Calculated properties

BaAuAgGe<sub>2</sub> (#119) | SevenNet-0 (machine-learned potential) | formation energy per atom: -0.45 eV/atom
InAl<sub>3</sub>As<sub>3</sub>P (#38) | PBEsol+D3 (remark: doubtful: it includes the strain energy of another functional's geometry) | formation energy per atom: -0.39 eV/atom
Cu2GeTe3 (Imm2) | LDA | formation energy per atom: 0.08 eV/atom [experiment: Cu2GeTe3 (phase not stated): formation enthalpy -92 kJ/mol (298 K, EMF)]
Cs2InCl5 (P4/mmm) | r²SCAN+D3(BJ) (remark: doubtful: it includes the strain energy of another functional's geometry) | formation energy per atom: -1.96 eV/atom
RuCo<sub>3</sub>GeSi<sub>3</sub> (#146) | MACE-MPA-0 (machine-learned potential) | formation energy per atom: -0.51 eV/atom
W2CoPt (Pmmm) | GGA-PBEsol | formation energy per atom: -0.09 eV/atom
HfZr<sub>7</sub>C<sub>4</sub>As (#160) | MACE-MPA-0 (machine-learned potential) | formation energy per atom: -0.70 eV/atom
Al<sub>5</sub>Ga<sub>3</sub>N<sub>4</sub>As<sub>4</sub> (#8) | GGA-PBEsol | formation energy per atom: -0.23 eV/atom